Calculated properties

r2SCAN+rVV10 run on In1 Mg1 Pd1 Sb3 (R3m) finished: average volume per atom = 27 A^3/atom
r2SCAN+rVV10 run on O3 S1 Te2 (Pmn2₁) finished: average volume per atom = 19 A^3/atom
r2SCAN+rVV10 run on As4 Bi1 Cd4 Na1 (P2/m) finished: average volume per atom = 24 A^3/atom
DFT-r2SCAN run on B3 Co4 Mn2 (Pmma) finished: average volume per atom = 9 A^3/atom
r2SCAN+U+rVV10 run on iron(II) iodide (C2/m) finished: average volume per atom = 32 A^3/atom
DFT-r2SCAN run on HfTiReAu (P4/nmm) finished: average volume per atom = 17 A^3/atom
r2SCAN+rVV10 run on Mn1 Ru2 Tc2 V3 (Fmmm) finished: average volume per atom = 13 A^3/atom
DFT-r2SCAN run on Ge2 Hf1 N4 (Pnma) finished: average volume per atom = 12 A^3/atom
DFT-r2SCAN run on Ba1 F2 H1 Mn1 O2 P1 Y2 (P6₃mc) finished: average volume per atom = 16 A^3/atom
DFT-r2SCAN run on Cu1 O1 Sr1 (P4/nmm) finished: average volume per atom = 16 A^3/atom
r2SCAN+rVV10 run on Mg1 Sc2 Te4 (C2/m) finished: average volume per atom = 29 A^3/atom
DFT-r2SCAN run on MnMo2O7 (C2/c) finished: average volume per atom = 16 A^3/atom
DFT-r2SCAN run on Co5 Pd8 S14 (C222) finished: average volume per atom = 19 A^3/atom
DFT-r2SCAN run on Li2MnSiO4(O2) (P21/m) finished: average volume per atom = 9 A^3/atom
DFT-r2SCAN run on Sc2V6Ru16ZnGe3Sb4 (R-3m) finished: average volume per atom = 14 A^3/atom
DFT-r2SCAN run on Ge1 Sc1 Ta6 (P1̄) finished: average volume per atom = 18 A^3/atom
DFT-r2SCAN run on Al2 Co1 Ga1 (Cm), nonmagnetic calculation finished: average volume per atom = 14 A^3/atom
r2SCAN+U run on Ni1 O6 Ru1 Sb1 (Cmmm) finished: average volume per atom = 11 A^3/atom
r2SCAN+rVV10 run on S5 Sb2 Zn2 (Pba2) finished: average volume per atom = 24 A^3/atom
r2SCANh run on GaAlN2 (Pmc21) finished: average volume per atom = 11 A^3/atom
DFT-r2SCAN run on Co8 K1 S8 Tl3 (P4/mmm) finished: average volume per atom = 19 A^3/atom
DFT-r2SCAN run on Ba3 P4 Sb2 (P1̄) finished: average volume per atom = 31 A^3/atom
DFT-r2SCAN run on Au1 Ge1 Sn5 (P6₃/mmc) finished: average volume per atom = 28 A^3/atom
r2SCAN+rVV10 run on Al3 Te6 Y1 (P2₁/c), nonmagnetic calculation finished: average volume per atom = 35 A^3/atom